Y2PtGe2 [P4/mbm, #127] by r²SCAN → states at the Fermi level per eV per atom of its element (Y 4d) 0.61, states at the Fermi level per eV per atom of its element (Pt 5d) 0.27, states at the Fermi level per eV per atom of its element (Ge 4s) 0.037, states at the Fermi level per eV per atom of its element (Ge 4p) 0.13
Zr4Co3Ru [Pmmm, #47] by r²SCAN → states at the Fermi level per eV per atom of its element (Zr 4d) 0.69, states at the Fermi level per eV per atom of its element (Co 3d) 0.24, states at the Fermi level per eV per atom of its element (Ru 4d) 0.24
LaYRh2Ge4 [Immm, #71] by r²SCAN → states at the Fermi level per eV per atom of its element (La 5d) 0.44, states at the Fermi level per eV per atom of its element (La 4f) 0.055, states at the Fermi level per eV per atom of its element (Y 4d) 0.31, states at the Fermi level per eV per atom of its element (Rh 4d) 0.33, states at the Fermi level per eV per atom of its element (Ge 4s) 0.021, states at the Fermi level per eV per atom of its element (Ge 4p) 0.22
Sr2Cu3Si2 [C2/m, #12] by r²SCAN → states at the Fermi level per eV per atom of its element (Sr 4d) 0.68, states at the Fermi level per eV per atom of its element (Cu 3d) 0.098, states at the Fermi level per eV per atom of its element (Si 3p) 0.33